First-principles data

With rev-vdW-DF2, we obtain for I adatom on the Si-terminated (011) facet of PtSi, with lattice parameters b < a < c and 6.3 I atoms per nm² preadsorbed (slab cell with a surface area of 1.58 nm²) (remark: the surface itself rearranges) a shortest I-Si distance (adsorbate I, surface Si) of 2.66 Å and a shortest I-Pt distance (adsorbate I, surface Pt) of 2.79 Å.